Calculated properties

a-SiO$_{2}$ slab with 4.1 surface OH per nm², reaction [C2H3O2]* + RuCp2 → C5H5* + [C2H3O2]Ru(C5H5) (RuCp2 = bis(cyclopentadienyl)ruthenium) at a full inhibitor layer of acetic acid (bound by AcOH + OH* → C2H3O2* + H2O; 3.4 per nm²), 1.45 nm² cell, gas at 10 Pa / transition-state theory on ωB97M-V//r²SCAN+rVV10 (remark: not checked against measurements; from a constrained structure, not a true saddle; one patch of a glass that a learned potential made; the slab has a lower form; with estimated vibrations) / log10 of the rate constant of the reaction from the adsorbed state in s⁻¹ (250 °C): -27.4